Computed values

Within r²SCAN+rVV10, orthorhombic BaIrBi₂ (Cmcm, No. 63) is found to have an orbital-resolved DOS at EF for Ba 5d (eV⁻¹ per Ba atom) of 0.26, an orbital-resolved DOS at EF for Ir 5d (eV⁻¹ per Ir atom) of 0.66, an orbital-resolved DOS at EF for Bi 6s (eV⁻¹ per Bi atom) of 0.048 and an orbital-resolved DOS at EF for Bi 6p (eV⁻¹ per Bi atom) of 0.36.
ScFeGe (P-62m) was studied in r2SCAN meta-GGA, where its orbital-resolved DOS at EF for Sc 3d (eV⁻¹ per Sc atom) equals 0.26, its orbital-resolved DOS at EF for Fe 3d (eV⁻¹ per Fe atom) equals 0.33, its orbital-resolved DOS at EF for Ge 4s (eV⁻¹ per Ge atom) equals 0.005 and its orbital-resolved DOS at EF for Ge 4p (eV⁻¹ per Ge atom) equals 0.077.
monoclinic Mg₄Cu₂In₅ (P2/m, No. 10) was studied in r2SCAN meta-GGA, where its orbital-resolved DOS at EF for Cu 3d (eV⁻¹ per Cu atom) equals 0.056, its orbital-resolved DOS at EF for In 5s (eV⁻¹ per In atom) equals 0.10 and its orbital-resolved DOS at EF for In 5p (eV⁻¹ per In atom) equals 0.40.
orthorhombic AgZn₂Ga₃ (Fddd, No. 70) was studied in r2SCAN meta-GGA, where its orbital-resolved DOS at EF for Ag 4d (eV⁻¹ per Ag atom) equals 0.063, its orbital-resolved DOS at EF for Zn 3d (eV⁻¹ per Zn atom) equals 0.010, its orbital-resolved DOS at EF for Ga 4s (eV⁻¹ per Ga atom) equals 0.087 and its orbital-resolved DOS at EF for Ga 4p (eV⁻¹ per Ga atom) equals 0.30.
BaAgAu4In2 (R-3m) was studied in r2SCAN meta-GGA, where its orbital-resolved DOS at EF for Ba 5d (eV⁻¹ per Ba atom) equals 0.52, its orbital-resolved DOS at EF for Ag 4d (eV⁻¹ per Ag atom) equals 0.043, its orbital-resolved DOS at EF for Au 5d (eV⁻¹ per Au atom) equals 0.076, its orbital-resolved DOS at EF for In 5s (eV⁻¹ per In atom) equals 0.12 and its orbital-resolved DOS at EF for In 5p (eV⁻¹ per In atom) equals 0.62.
Within r2SCAN meta-GGA, tetragonal RhAuZn₂ (P4/mmm, No. 123) is found to have an orbital-resolved DOS at EF for Rh 4d (eV⁻¹ per Rh atom) of 0.28, an orbital-resolved DOS at EF for Au 5d (eV⁻¹ per Au atom) of 0.024 and an orbital-resolved DOS at EF for Zn 3d (eV⁻¹ per Zn atom) of 0.005.
Within r2SCAN meta-GGA, rhombohedral Th2Fe7 (R-3m) is found to have an orbital-resolved DOS at EF for Th 6d (eV⁻¹ per Th atom) of 0.54, an orbital-resolved DOS at EF for Th 5f (eV⁻¹ per Th atom) of 0.22 and an orbital-resolved DOS at EF for Fe 3d (eV⁻¹ per Fe atom) of 0.58.
orthorhombic CuSn (Cmcm, No. 63) was studied in r2SCAN meta-GGA, where its orbital-resolved DOS at EF for Cu 3d (eV⁻¹ per Cu atom) equals 0.081, its orbital-resolved DOS at EF for Sn 5s (eV⁻¹ per Sn atom) equals 0.085 and its orbital-resolved DOS at EF for Sn 5p (eV⁻¹ per Sn atom) equals 0.37.